Simulation summary

1. ruthenium–ligand bond scission Ru(CH2C(CH)CH2)* → Ru* + CH2C(CH)CH2* on Al/Ru-terminated RuAl(110): optB88-vdW//rev-vdW-DF2 (remark: this method puts whole depositions too far uphill) ΔrE for separately adsorbed species 0.56 eV
2. vitreous La2O3, reaction La-O + HCl → La-Cl + H-O of one molecule with one La-O bond, arithmetic mean across 3 typical bonds: PBE0-D3(BJ) on r2SCAN+rVV10 geometries (remark: the same calculation in r2SCAN+rVV10 missed its lab check on reaction energies; a learned potential made the glass; the search is unsure in glasses with a metal; at some sites the attacked bond doesn't fully break; at some sites it includes a lasting rearrangement of the glass) reaction energy relative to the gas-phase molecule and the pristine glass (negative = exothermic) -1.79 eV
3. amorphous ZnSnO3, reaction Sn-O + H2 → Sn-H + H-O of one molecule with one Sn-O bond, at one 1.96 Å bond picked for a low product, with the attacked Sn bonded to 5 O, and the leaving O to 1 Sn and 2 Zn at angles of 110° and 112° to the bond: r2SCAN+rVV10 (remark: this method missed its lab check on reaction energies; a learned potential made the glass; other bonds change too; the search is unsure in glasses with a metal; reducing the cations instead may be far more favourable; the attacked bond doesn't fully break) reaction energy relative to the gas-phase molecule and the pristine glass (negative = exothermic) 0.04 eV
4. hydrogenated amorphous silicon-carbon alloy (a-SiC:H) with 42 at.% H (model composition Si40C44H60), reaction Si-C + H2S → Si-SH + H-C of one molecule with one Si-C bond, arithmetic mean across 3 typical bonds: r2SCAN+rVV10 (remark: this method missed its lab check on reaction energies; the glass is a bond-switching model; many such bonds gave no path) reaction energy relative to the gas-phase molecule and the pristine glass (negative = exothermic) 1.79 eV
5. hydroxylated m-HfO2(-111) surface with 2.3 nm⁻² terminal and 2.3 nm⁻² bridging OH, reaction O-H* + SiI4 → O-SiI3* + HI (first ligand exchange), cell area 1.31 nm²: RPBE//r2SCAN+rVV10 (remark: not checked against measurements; the reference surface relaxed to a lower form; the surface rearranged as it relaxed) overall reaction energy ΔE (isolated reactants → isolated products) -0.17 eV, energy change on going from infinitely separated reactants to surface-bound products, before any desorb 0.01 eV, gaseous product desorption energy -0.17 eV
6. HCl_ads → Cl_ads + H_ads on Ni2Al3(10-11), Al-terminated: r2SCAN+rVV10//rev-vdW-DF2 (remark: not checked against measurements) ΔrE for separately adsorbed species -2.38 eV
7. I atom transfer from adsorbed SiClI to the Si-terminated Mo5Si3(110) surface, leaving SiCl*: r2SCAN+rVV10//rev-vdW-DF2 (remark: not checked against measurements) ΔrE for separately adsorbed species -0.68 eV
8. reaction ZrCpCl2* → ZrCpCl* + Cl* on Al-terminated D023-ZrAl3(110): optB88-vdW//rev-vdW-DF2 (remark: this method puts whole depositions too far uphill) ΔrE for separately adsorbed species -0.17 eV